Simulation summary

- Mo₃Si thermal ALD with alternating MoCl₄ and SiH₃N(CH₃)₂ pulses, MoCl₄ first, on Si-terminated Mo₃Si(110), doses: 10 Pa for 2 s then 100 Pa for 10 s, with 5 s purges: a mean-field microkinetic model on r2SCAN+rVV10//rev-vdW-DF2 (worse than guessing on published processes) (remark: this model missed its lab check; some by-products' volatility is assumed; saturation is unsure, as dense layers rebuild the surface; self-limited growth, off the film's composition, with solid C favoured; not yet steady) net per-cycle Mo growth at 100 °C 0.20 atoms/nm², net per-cycle Si growth at 100 °C 0.40 atoms/nm²
- molybdenum thermal ALD on the Mo(110) surface by alternating MoI₄ and NH₃ pulses, doses: 10 Pa for 2 s then 100 Pa for 10 s, with 5 s purges: a mean-field microkinetic model on optB88-vdW//rev-vdW-DF2 (worse than guessing on published processes) (remark: this model missed its lab check; unlimited, CVD-like growth from an endless supply of gas, with solid MoN favoured) net per-cycle Mo growth at 300 °C 1.4 atoms/nm², net per-cycle Mo growth at 400 °C 62 atoms/nm²
- thermal ALD of MoSi2 on Si-terminated tetragonal MoSi2(112) from Mo(N(CH3)2)4, then SiCl4, then H2, doses: 10 Pa for 2 s then 100 Pa for 10 s then 100 Pa for 10 s, with 5 s purges: a mean-field microkinetic model on r2SCAN+rVV10//rev-vdW-DF2 (worse than guessing on published processes) (remark: this model missed its lab check; growth from the precursor alone may be false; the model has no sink for the precursor's carbon, so any that stays limits growth; self-limited growth, off the film's composition; not yet steady) net per-cycle Mo growth at 200 °C 0.75 atoms/nm², net per-cycle Si growth at 200 °C 0.00 atoms/nm²